DFT results

We ran PBEsol, at the excited state's structure on α-Sr<sub>3</sub>P<sub>2</sub>O<sub>8</sub> (R-3m, #166) and found that its depth of Ce³⁺'s 5d level below the conduction band is 1.74 eV. We ran PBEsol, at the excited state's structure on triclinic Ca<sub>2</sub>P<sub>2</sub>F<sub>13</sub>Cl (P-1, #2) and found that its depth of Ce³⁺'s 5d level below the conduction band is 1.74 eV. When monoclinic MgSrP<sub>2</sub>O<sub>7</sub> (P2<sub>1</sub>, #4) is calculated with PBEsol, at the excited state's structure, the depth of Ce³⁺'s 5d level below the conduction band is 0.93 eV.